Bi12SiO20 [I23] was studied in HSE06 hybrid DFT, where its HSE06 Fermi surface complexity factor for electrons equals 2.4, its me* (HSE06, lightest direction) equals 0.94 mₑ, its me* (HSE06, heaviest direction) equals 0.94 mₑ, its minimum vertical separation between the two lowest conduction bands near the CBM (HSE06) equals 0.03 eV, its assured Nv*K* for electrons (HSE06) equals 2.4 and its assured HSE06 electron DOS effective mass equals 1.68 mₑ. Within HSE06 hybrid DFT, Ga7AlO12 [P-1] is found to have a HSE06 Fermi surface complexity factor for electrons of 1, a me* (HSE06, lightest direction) of 0.29 mₑ, a me* (HSE06, heaviest direction) of 0.30 mₑ, an assured Nv*K* for electrons (HSE06) of 1, an assured HSE06 electron DOS effective mass of 0.29 mₑ and a HSE06 minimum same-k energy spacing from the lowest conduction band to the next near the conduction band minimum (up to 5 eV) of 3.09 eV. Within HSE06 hybrid DFT, lakargiite (calcium zirconate) is found to have a HSE06 Fermi surface complexity factor for electrons of 0.9, a me* (HSE06, lightest direction) of 0.76 mₑ, a me* (HSE06, heaviest direction) of 1.15 mₑ, a minimum vertical separation between the two lowest conduction bands near the CBM (HSE06) of 0.11 eV, an assured Nv*K* for electrons (HSE06) of 0.9 and an assured HSE06 electron DOS effective mass of 0.87 mₑ. Within HSE06 hybrid DFT, calcium tantalum oxynitride [Pmc2_1] is found to have a HSE06 Fermi surface complexity factor for electrons of 0.9, a me* (HSE06, lightest direction) of 0.79 mₑ, a me* (HSE06, heaviest direction) of 0.87 mₑ, a minimum vertical separation between the two lowest conduction bands near the CBM (HSE06) of 0.16 eV, an assured Nv*K* for electrons (HSE06) of 0.9 and an assured HSE06 electron DOS effective mass of 0.76 mₑ. Mg2Ti3O8 [P63mc] was studied in HSE06 hybrid DFT, where its HSE06 Fermi surface complexity factor for electrons equals 4.2, its me* (HSE06, lightest direction) equals 1.82 mₑ, its minimum vertical separation between the two lowest conduction bands near the CBM (HSE06) equals 0.00 eV, its assured Nv*K* for electrons (HSE06) equals 4.1, its assured HSE06 electron DOS effective mass equals 6.08 mₑ and its HSE06 minimum same-k energy spacing from the lowest conduction band to the next near the conduction band minimum (up to 5 eV) equals 0.00 eV. Sr4Ga6O13 [Iba2] was studied in HSE06 hybrid DFT, where its HSE06 Fermi surface complexity factor for electrons equals 1, its me* (HSE06, lightest direction) equals 0.31 mₑ, its me* (HSE06, heaviest direction) equals 0.35 mₑ, its minimum vertical separation between the two lowest conduction bands near the CBM (HSE06) equals 1.82 eV, its assured Nv*K* for electrons (HSE06) equals 1 and its assured HSE06 electron DOS effective mass equals 0.32 mₑ. YInO3 [P63cm] was studied in HSE06 hybrid DFT, where its HSE06 Fermi surface complexity factor for electrons equals 1, its me* (HSE06, lightest direction) equals 0.40 mₑ, its me* (HSE06, heaviest direction) equals 0.42 mₑ, its minimum vertical separation between the two lowest conduction bands near the CBM (HSE06) equals 0.90 eV, its assured Nv*K* for electrons (HSE06) equals 1 and its assured HSE06 electron DOS effective mass equals 0.40 mₑ. Be2PN3 [Cmc2_1] was studied in HSE06 hybrid DFT, where its HSE06 Fermi surface complexity factor for electrons equals 1, its me* (HSE06, lightest direction) equals 0.40 mₑ, its me* (HSE06, heaviest direction) equals 0.79 mₑ, its minimum vertical separation between the two lowest conduction bands near the CBM (HSE06) equals 0.27 eV, its assured Nv*K* for electrons (HSE06) equals 1 and its assured HSE06 electron DOS effective mass equals 0.56 mₑ. Within HSE06 hybrid DFT, Mg2WO5 [Cmcm] is found to have a HSE06 Fermi surface complexity factor for electrons of 1.1, a me* (HSE06, lightest direction) of 0.83 mₑ, a me* (HSE06, heaviest direction) of 2.48 mₑ, a minimum vertical separation between the two lowest conduction bands near the CBM (HSE06) of 0.11 eV, an assured Nv*K* for electrons (HSE06) of 1.1 and an assured HSE06 electron DOS effective mass of 1.54 mₑ. Within HSE06 hybrid DFT, tricalcium aluminate [I4/mmm] is found to have a HSE06 Fermi surface complexity factor for electrons of 1, a me* (HSE06, lightest direction) of 0.52 mₑ, a me* (HSE06, heaviest direction) of 0.88 mₑ, a minimum vertical separation between the two lowest conduction bands near the CBM (HSE06) of 1.27 eV, an assured Nv*K* for electrons (HSE06) of 1 and an assured HSE06 electron DOS effective mass of 0.59 mₑ. barium tantalum oxynitride [P4/mmm] was studied in HSE06 hybrid DFT, where its HSE06 Fermi surface complexity factor for electrons equals 1.1, its me* (HSE06, lightest direction) equals 0.38 mₑ, its me* (HSE06, heaviest direction) equals 0.41 mₑ, its minimum vertical separation between the two lowest conduction bands near the CBM (HSE06) equals 0.03 eV, its assured Nv*K* for electrons (HSE06) equals 1.1 and its assured HSE06 electron DOS effective mass equals 0.41 mₑ. Within HSE06 hybrid DFT, orthorhombic silver tantalate is found to have a HSE06 Fermi surface complexity factor for electrons of 3, a me* (HSE06, lightest direction) of 0.34 mₑ, a me* (HSE06, heaviest direction) of 2.50 mₑ, a minimum vertical separation between the two lowest conduction bands near the CBM (HSE06) of 0.01 eV, an assured Nv*K* for electrons (HSE06) of 2.3 and an assured HSE06 electron DOS effective mass of 0.90 mₑ. Within HSE06 hybrid DFT, SnGeO4 [I4_1md] is found to have a HSE06 Fermi surface complexity factor for electrons of 1, a me* (HSE06, lightest direction) of 0.22 mₑ, a me* (HSE06, heaviest direction) of 0.28 mₑ, an assured Nv*K* for electrons (HSE06) of 1, an assured HSE06 electron DOS effective mass of 0.25 mₑ and a HSE06 minimum same-k energy spacing from the lowest conduction band to the next near the conduction band minimum (up to 5 eV) of 3.50 eV. Within HSE06 hybrid DFT, alpha-tin tungstate is found to have a HSE06 Fermi surface complexity factor for electrons of 3.9, a me* (HSE06, lightest direction) of 0.66 mₑ, a minimum vertical separation between the two lowest conduction bands near the CBM (HSE06) of 0.00 eV, an assured Nv*K* for electrons (HSE06) of 3.9, an assured HSE06 electron DOS effective mass of 3.40 mₑ and a HSE06 minimum same-k energy spacing from the lowest conduction band to the next near the conduction band minimum (up to 5 eV) of 0.00 eV. Within HSE06 hybrid DFT, Sr3Ga2O6 [I4/mmm] is found to have a HSE06 Fermi surface complexity factor for electrons of 1.1, a me* (HSE06, lightest direction) of 0.32 mₑ, a me* (HSE06, heaviest direction) of 0.92 mₑ, a minimum vertical separation between the two lowest conduction bands near the CBM (HSE06) of 1.54 eV, an assured Nv*K* for electrons (HSE06) of 1.1 and an assured HSE06 electron DOS effective mass of 0.43 mₑ. MgZnO2 [P3m1] was studied in HSE06 hybrid DFT, where its HSE06 Fermi surface complexity factor for electrons equals 1, its me* (HSE06, lightest direction) equals 0.31 mₑ, its me* (HSE06, heaviest direction) equals 0.32 mₑ, its assured Nv*K* for electrons (HSE06) equals 1 and its assured HSE06 electron DOS effective mass equals 0.31 mₑ.